Mg3La3Cu3As5P [P31m] / vdW-DF2 (remark: doubtful: it includes the strain energy of another functional's geometry) / energy of mixing from MgLaCuP2 and MgLaCuAs2 in the P3m1 structure 5.080 meV/atom